DFT results

[rev-vdW-DF2] reaction Ti(CH3CH(CH3)O)4* → Ti(CH3CH(CH3)O)3(CH3C(CH3)O)* + H* on Si-terminated C54-TiSi2(111) precovered with 13.2 H per nm², 1.82 nm² cell (remark: this method missed its lab check on clean surfaces' barriers; the layer has a lower arrangement that the search missed; the surface itself rearranges; the layer rearranges into a higher form than its reference, and a lower one may exist; the search may have missed a lower arrangement of the layer; may include a further rebuilding of the surface): energy of the transition state relative to the gas-phase reactant = -0.24 eV, energy of the transition state less that on the clean surface, both relative to the gas = 0.53 eV
[ωB97M-V//ωB97X-D3(BJ)] gaseous Rh(NH2)Cl2: energy of the singlet relative to the triplet = 20.6 kJ/mol
[rev-vdW-DF2] low-cristobalite SiO₂(101) (single-silanol coverage: 4.9 nm⁻²), band of the O-H stretch of OH bonded to Hf and Si (one mode per cell) at the reacting site before the step O-HfCl(OH)2* + H2O → O-Hf(OH)3* + HCl (earlier: HfCl4 binds at O-H and loses Cl as HCl, then H2O replaces the grafted group's Cl with OH, releasing HCl (twice)), 1.6 nm² cell (remark: such values missed their lab check in r2SCAN+rVV10): harmonic wavenumber = 3564 cm-1
[hybrid DFT (HSE06)] periclase (MgO), gallium–titanium defect pair (Ga_Mg–Ti_Mg), charge 0, spin 1/2, about C2v symmetry, nucleus: O with 4 Mg at 1.90 to 2.15 Å and 1 Ti at 2.05 Å, 2.05 Å from the atom with the most spin, mean of 2 alike (remark: this charge is never the stable one): isotropic ¹⁷O hyperfine coupling a = 18.4 MHz, axial ¹⁷O hyperfine coupling b (A∥ = a + 2b) = 3.02 MHz, quadrupole coupling eQVzz/h of ¹⁷O = 3.00 MHz, field-gradient asymmetry η = 0.07, net spin on the atom (in its Voronoi cell) = 0.007 electrons, net s spin on the atom (in its PAW sphere) = -0.002 electrons
[PBEsol (partly with r²SCAN force constants) + T-matrix and Boltzmann transport] 3C-SiC (F-43m), Co on Si's site, neutral, 1 unpaired electron, 1e20 defects/cm³ (remark: the same calculation in r2SCAN missed its lab check; leaves out scattering by the defect's spin or reorientation; rough, as its spin state depends on the k-points; rough, as an atom is too loosely held to be harmonic): lattice thermal conductivity at 300 K (with only the defect's mass change) = 292 W/(m K), lattice thermal conductivity at 300 K (with only the defect's force-constant change) = 107 W/(m K)
[DFT-PBEsol] Si₀.₂₅Ge₀.₇₅(001)-2×1 (clean), band of the antisymmetric deformation of CH3 bonded to Si (2 modes per cell) at the reacting site after the step SiH3CH3(g) → SiH2CH3* + H* (at the two atoms of one dimer (bare Si and bare Si)), 2.5 nm² cell (remark: the product may have lower forms): harmonic wavenumber (intensity-weighted mean) = 1375 cm-1
[PBEsol on HSE06 geometries] bixbyite In₂O₃ (Ia-3), rhodium substituting for indium (Rh_In), charge +2, spin 1, on the In site with 6 O at a mean 2.18 Å, about Ci symmetry, nucleus: O with 1 Rh at 1.87 Å and 3 In at 2.28 to 2.45 Å, 1.87 Å from the atom with the most spin, mean of 2 alike: isotropic ¹⁷O hyperfine coupling a = -5.49 MHz, axial ¹⁷O hyperfine coupling b (A∥ = a + 2b) = 11.4 MHz, quadrupole coupling eQVzz/h of ¹⁷O = -2.52 MHz, net spin on the atom (in its Voronoi cell) = 0.295 electrons
[BEEF-vdW + harmonic transition-state theory on rescaled rev-vdW-DF2 geometries and vibrations] inward sulfur diffusion at PtSi(011) (Si-terminated), axes b < a < c, 1.3 S atoms/nm², from its most stable site on the surface to that up to 2.37 Å deep (remark: not checked against measurements; the saddle leads to a state with a displaced host atom): log10 of the rate constant in s⁻¹ (200 °C) = -30.5, log10 of the rate constant in s⁻¹ (300 °C) = -23.1, log10 of the rate constant in s⁻¹ (400 °C) = -17.9
[DFT-PBEsol] (0001) face of beta-Si₃N₄ carrying 6.0 NH₂ sites and 6.0 NH sites per nm², band of the scissor of NH2 bonded to Hf and Si (2 modes per cell) at the reacting site after the step N-H* + N-Hf(NH2)3* → (N)2Hf(NH2)2* + NH3 (earlier: HfCl4 binds at N-H and loses Cl as HCl, then NH3 replaces the grafted group's Cl with NH2, releasing HCl (three times)), 1.5 nm² cell (remark: not checked against measurements; the product may have lower forms; rough, from few k-points): infrared intensity (per cell, summed over both in-plane directions) = 23 km/mol
[LC-ωPBE-D3(BJ)/SMD//B3LYP-D4] aqueous oxidation of the Si-Sb bond of SiH2(OH)-SbH2 (a cluster model of antimony-doped silicon) by peracetic acid, 3 further explicit waters, etchant at 1 mol/L, multistep oxidation (remark: this method missed its lab check): Gibbs energy of the intermediate relative to the separated reactants (adduct, 25 °C) = 84.8 kJ/mol, Gibbs energy of the second transition state relative to the separated reactants (Sb-O forms, Si-Sb breaks, O-O breaks and 2 H transfers, 25 °C) = 95.9 kJ/mol
[LAK on r²SCAN geometries] amorphous gallium zinc oxide with an atomic Ga:Zn ratio of 1:5, O atom (bonded to 4 Zn; 3.22 Å from the defect) at an O vacancy holding one H (charge +1; as H on metal; the missing O was bonded to 1 Ga and 3 Zn; nearest metals Ga at 1.8 Å, Zn at 2.0 Å, Zn at 2.5 Å, Zn at 2.7 Å and Ga at 3.2 Å) (remark: such values missed their lab check; a learned potential made the glass): quadrupole coupling C_Q of ¹⁷O = -2.34 MHz
[LAK with a full core hole on r²SCAN geometries] amorphous indium gallium oxide with an atomic In:Ga ratio of 2:1, O atom (neighbours In at 2.10 Å (which has 6 O), In at 2.19 Å (6 O), In at 2.34 Å (6 O), In at 2.38 Å (6 O)), defect-free, quenched sample 7, 1 eV broadening, energy scale calibrated to ZnO's measured peak (remark: not checked against measurements; a learned potential made the glass): peak cross-section of the O K-edge absorption (1st of 3 peaks) = 1.16 Mb, peak cross-section of the O K-edge absorption (2nd of 3 peaks) = 0.73 Mb, peak cross-section of the O K-edge absorption (3rd of 3 peaks) = 0.61 Mb
[r²SCAN ΔSCF on r²SCAN+rVV10 geometries] AlN(0001), with three F for every four top Al atoms, Cl atom (bonded to Zr, and to Al of the surface; one of 2 alike) of intact adsorbed ZrCl4, coverage 1.00 per nm² (remark: its lab check passed, but had no case like this; the slab has an unscreened polarization field; the slab's own field lowers the top's lines by roughly 0.55 eV against the substrate's; a bond of the surface opens): core-level Cl 2p3/2 binding energy (from the vacuum level of the adsorbate-free surface, calibrated to one measured line) = 205.58 eV
[HSE06 on r²SCAN geometries] amorphous gallium zinc oxide with an atomic Ga:Zn ratio of 1:1, Zn atom (bonded to 4 O; 3.58 Å from the defect) at interstitial H (charge -1; as a hydroxyl; nearest metals Ga at 2.5 Å, Zn at 2.6 Å, Zn at 2.8 Å, Zn at 2.8 Å and Ga at 3.1 Å) (remark: such values missed their lab check; a learned potential made the glass; metals trap two of the electrons; includes a lasting rearrangement of the glass): quadrupole coupling C_Q of ⁶⁷Zn = 21.5 MHz
[ωB97X-D3(BJ)] product complex (PC) for the ligand exchange SiHI₂CH₃(g) + Al(CH₃)₃(g) → SiI₂(CH₃)₂(g) + AlH(CH₃)₂(g), singlet: Al-H distance (bond that the reaction forms) = 1.61 Å, Al-H Mayer bond order (bond that the reaction forms) = 0.89
[DFT (r2SCAN)] amorphous In-Ga-Zn oxide (In:Ga:Zn = 2:3:1), O atom (bonded to 1 In and 2 Ga; 3.51 Å from the defect) at an O vacancy (charge +2; the missing O was bonded to 4 In; nearest metals In at 2.2 Å, In at 2.4 Å, In at 2.6 Å, Ga at 2.7 Å and In at 2.8 Å) (remark: not checked against measurements; a learned potential made the glass; without the cell's charged background, about 0.2 eV higher per unit of positive charge; with the core hole its sign may differ): initial-state O 1s binding-energy shift (relative to its element's mean in the defect-free film) = -0.21 eV, initial-state O 1s binding-energy shift (relative to the same atom without the defect) = 0.05 eV
[DFT-PBEsol] Sb impurity at the Σ9 (114)[1-10] symmetric tilt grain boundary in body-centered cubic Mo, one solute atom per 0.84 nm² (remark: the same calculation in r2SCAN missed its lab check): segregation energy from a substitutional site in bulk Mo (negative if bound) (most stable site) = -1.10 eV
[rev-vdW-DF2//r²SCAN+rVV10] non-crystalline Si₂N₂O with functional groups at areal densities of 1.7 nm⁻² (NH₂), 3.4 nm⁻² (OH) and 3.4 nm⁻² (NH), etch step (*N)(*O)2Si(OH) + H2O(g) → (*O)2Si(OH)2 + *NH (H2O breaking the Si-N back bond), at the Si that starts bonded to O at 1.62, O at 1.63, O at 1.63 and N at 1.71 Å, whose 1.71 Å bond breaks, 1.18 nm² cell (remark: not checked against measurements; its edge-sharing tetrahedra may be unusually reactive; one patch of a glass that a learned potential made; one site of one small amorphous model; the surface is metastable, as it has a lower form): reaction energy (from the separated reactants to the product) = -0.16 eV
[DFT (r2SCAN)] amorphous indium zinc oxide with an atomic In:Zn ratio of 5:1, O atom (bonded to 3 In and 1 Zn; 3.17 Å from the defect) at interstitial H (charge -1; as H on metal; nearest metals In at 1.9 Å, In at 1.9 Å, In at 3.2 Å, In at 3.2 Å and In at 3.5 Å) (remark: such values missed their lab check; a learned potential made the glass; usually not the lowest form at this charge; includes a lasting rearrangement of the glass): quadrupole coupling C_Q of ¹⁷O = -1.62 MHz, field-gradient asymmetry η = 0.84
[DFT (LDA)] rock-salt MgO with 1 Nb and 3 Li on Mg sites in a 16-formula-unit supercell, lowest arrangement found, stress-free, space group Fmm2, pseudocubic axes a ≤ b ≤ c, single domain at 0 K and fixed strain (remark: not checked against measurements; r2SCAN+rVV10 misses the rise in permittivity seen in real (Be,Mg)O films): permittivity between fields of ±1 MV/cm (along c) = 13.2, polarization induced by 1 MV/cm (along c) = 1.08 μC/cm², energy density stored at 1 MV/cm (along c) = 0.54 J/cm³
[LAK on r²SCAN geometries] amorphous indium zinc oxide with an atomic In:Zn ratio of 1:5, O atom (bonded to 1 In and 3 Zn at 1.96 to 2.14 Å), defect-free, quenched sample 5 (remark: such values missed their lab check; a learned potential made the glass): quadrupole coupling C_Q of ¹⁷O = 1.67 MHz
[HSE06 ΔSCF on r²SCAN+rVV10 geometries] aminated monoclinic HfO2(001), with 3.8 bridging NH2 and 3.8 bridging OH per nm², N atom (bonded to 2 H and N; accepting an H bond from N, donating an H bond to O) of intact adsorbed N2H4, coverage 0.95 per nm² (remark: its lab check passed, but had no case like this; the surface is metastable, as it has a lower form): core-level N 1s binding energy (from the vacuum level of the adsorbate-free surface, calibrated to one measured line) = 405.10 eV
[transition-state theory on r²SCAN on r²SCAN+rVV10 geometries] Si₄₀O₇₀ model of amorphous SiOₓ with x = 1.75, one NH3 molecule (remark: not checked against measurements; the glass is a bond-switching model; uncertain by an order of magnitude or more; a real film may be far more permeable; in some cells a lower path may be missing): log10 of the permeability in mol/(m s Pa) (dilute gas, 200 °C, median over 5 cells) = -24.5, log10 of the permeability in mol/(m s Pa) (dilute gas, 400 °C, median over 5 cells) = -22.0, log10 of the permeability in mol/(m s Pa) (dilute gas, 900 °C, median over 5 cells) = -19.2
[BEEF-vdW on rev-vdW-DF2 geometries] hydroxylated rutile SnO2(110), with 4.7 terminal OH and 4.7 bridging OH per nm², ordered monolayer of the silanetriol C8H20O3Si (O-H* + R-Si(OH)3 → O-Si(OH)2R* + H2O, R = octyl), 3.11 molecules per nm², 2 per cell (remark: this kind of calculation missed its lab check; sensitive to the slab's thickness; such changes were mostly too negative; the silanes aren't cross-linked): change in work function on coating (the step in the vacuum level, with no band bending) = 0.21 eV
[harmonic transition-state theory on rev-vdW-DF2] reaction Ir(EtCp)(cod)* → Ir(cod)* + (EtCp)* on Ir(211) precovered with 7.7 NH per nm², 1.82 nm² cell, cod: 1,5-cyclooctadiene (remark: this method missed its lab check on clean surfaces' barriers; an adsorbed state may be short-lived; the saddle has no imaginary mode on a rigid slab; DFT didn't follow the whole path; may be too fast, as any rise to the separated fragments isn't counted): log10 of the forward rate constant in s⁻¹ (200 °C) = 0.9, log10 of the forward rate constant in s⁻¹ (300 °C) = 3.1, log10 of the forward rate constant in s⁻¹ (400 °C) = 4.6
[r²SCAN with a full core hole] amorphous gallium zinc oxide with an atomic Ga:Zn ratio of 1:2, O atom (neighbours Ga at 1.87 Å (which has 4 O), Zn at 1.97 Å (4 O), Zn at 2.00 Å (4 O), Zn at 2.17 Å (4 O)), defect-free, quenched sample 1, 1 eV broadening, energy scale calibrated to ZnO's measured peak (remark: such values missed their lab check; a learned potential made the glass): onset of the O K-edge absorption (where the cross-section reaches 0.25 Mb) = 532.58 eV, centroid of the O K-edge absorption (over 528 to 548 eV) = 538.65 eV, peak energy of the O K-edge absorption (1st of 3 peaks) = 534.2 eV, peak energy of the O K-edge absorption (2nd of 3 peaks) = 538.7 eV, peak energy of the O K-edge absorption (3rd of 3 peaks) = 543.3 eV
[DFT (r2SCAN)] Ga₂O₃ in the amorphous state, Ga atom (bonded to 5 O; 3.63 Å from the defect) at interstitial H (charge +1; as a hydroxyl; nearest metals Ga at 2.3 Å, Ga at 2.4 Å, Ga at 2.7 Å, Ga at 2.7 Å and Ga at 3.0 Å) (remark: such values missed their lab check; a learned potential made the glass): quadrupole coupling C_Q of ⁷¹Ga = -12.5 MHz, field-gradient asymmetry η = 0.27
[r²SCAN+rVV10] CF₄/fluorinated rutile-TiO₂(110) (F_t 5.2 nm⁻², F_br 5.2 nm⁻²), coverage 0.87 per nm², intact (remark: the surface is metastable, as it has a lower form): net Bader charge on the adsorbate = 0.00 e, vacuum level shift on adsorption = -0.05 eV
[r²SCAN molecular dynamics] Si₀.₅Ge₀.₅(100)-2×1 passivated with one hydrogen atom per dimer atom, recoil ejection of Ge from the surface, kick along the outward normal to the Ge atom, which has 3 Ge-Ge and 1 Ge-Si bonds to the surface and lies 2.66 Å below the highest atom, 1.22 nm² cell at 0 K, one trajectory after a recoil of 11.21 eV: rise of the Ge (at 9.7 fs) = 0.52 Å, rise of the Ge (at 20.75 fs) = 1.05 Å, rise of the Ge (at 32.67 fs) = 1.57 Å, rise of the Ge (at 43.49 fs) = 2.00 Å, rise of the Ge (at 56.69 fs) = 2.51 Å, rise of the Ge (at 72.09 fs) = 3.06 Å
[rev-vdW-DF2] the reaction Rh(acac)(CO)2* → Rh(CH3C(O)CHC(CH2)O)(CO)2* + H* on Rh(211) precovered with 1.7 acac per nm², 1.78 nm² cell, acac: acetylacetonate (remark: this method missed its lab check on clean surfaces' barriers): activation barrier from the adsorbed reactant = 1.08 eV
[DFT (r2SCAN)] MgZn7Se8 (F-43m), Mn on Mg's site, an ordered alloy: distance from the Mn atom to its nearest neighbour, Se (charge 0) = 2.52 Å, displacement of the Mn atom from the lattice site (charge 0) = 0.01 Å
[DFT (r2SCAN)] bcc W Σ5 (310)[001] symmetrical tilt grain boundary with Ti impurity, most stable site, one solute atom per 0.79 nm²: shortest Ti-W distance from the solute = 2.56 Å, Bader charge of the Ti solute = 1.22 e, Voronoi volume of the Ti solute = 17.1 Å³